DFT results

r²SCAN predicts that the Mg–Sn complex (Mg_C–Sn_C) in diamond (carbon) (in its lowest form at each charge) has a relaxation volume for q = +1, E_F at the VBM of 22.8 Å3, a ΔV_rel (q = +1, E_F = E_C) of 23.6 Å3, a biaxial strain coefficient of the defect formation energy ((001) plane, tensile positive), lowest value over all orientations, charge state +1, Fermi energy at the valence-band edge of -1174 meV/%, a biaxial strain coefficient of the defect formation energy ((001) plane, tensile positive), highest value over all orientations, charge state +1, Fermi energy at the valence-band edge of -1128 meV/%, a lowest slope of formation energy vs. tensile strain among defect orientations, uniaxial stress along [110], charge +1, Fermi level at the valence band maximum of -754 meV/% and a max ∂E_form/∂ε for [110] uniaxial stress, tension positive, maximum taken over orientations, charge state q = +1, ε_F = VBM of -404 meV/%.
r²SCAN gives the Sn–Li complex (Sn_Si–Liᵢ) in quartz (silicon dioxide) (P3₂21, No. 154) (in its lowest form at each charge) (remark: not checked against measurements) a relaxation volume for q = +1, E_F at the VBM of 17.3 Å3, a ΔV_rel (q = +1, E_F = E_C) of 32.3 Å3, a strain derivative of the defect formation energy, dE_f/dε, for biaxial tension in the (001) plane, q = +1, E_F at the VBM of -90 meV/%, a lowest slope of formation energy vs. tensile strain among defect orientations, uniaxial stress along [100], charge +1, Fermi level at the valence band maximum of -61 meV/% and a max ∂E_form/∂ε for [100] uniaxial stress, tension positive, maximum taken over orientations, charge state q = +1, ε_F = VBM of 9 meV/%.
PBEsol gives the Ca interstitial (Caᵢ) in α-quartz germanium oxide (P3₁21, No. 152) (in the lowest form on its migration path) (remark: not checked against measurements) a relaxation volume for q = +2, E_F at the VBM of 20.0 Å3 and a ΔV_rel (q = +2, E_F = E_C) of 30.0 Å3.
r²SCAN predicts that Ar at a vacancy trap site in hexagonal titanium (P6₃/mmc, No. 194) (Ar next to 12 Ti) (remark: rough, from a coarse k-mesh) has an Ω_rel of 9.8 Å3.
r²SCAN predicts that the F interstitial (Fᵢ) in cubic cobalt disilicide (Fm3̄m, No. 225) (another low site, F next to 2 Si, host Co displaced off the lattice sites, 1.07 Å from the nearest ideal Co site) (remark: rough, from a coarse k-mesh) has an Ω_rel of 9.1 Å3.
r²SCAN predicts that Ar bound to the Mo vacancy in cubic trimolybdenum silicide (Pm3̄n, No. 223) (Ar next to 10 Mo and 4 Si) (remark: rough, from a coarse k-mesh) has an Ω_rel of 6.6 Å3.
r²SCAN gives the W interstitial (Wᵢ) in baddeleyite-type hafnium dioxide (in its lowest form at each charge) (remark: not checked against measurements) a relaxation volume for q = +1, E_F at the VBM of 18.1 Å3 and a ΔV_rel (q = +1, E_F = E_C) of 18.9 Å3.
PBEsol predicts that the Hf interstitial (Hfᵢ) in cubic boron monoarsenide (in the lowest form on its migration path) (remark: not checked against measurements) has a relaxation volume in charge state 0 of 25.9 Å3.